Calculated properties

With DFT-HSE06, we obtain for InGaAsSb(11-20) surface (space group R3m) (8.8 Å film) an electron affinity of 3.71 eV.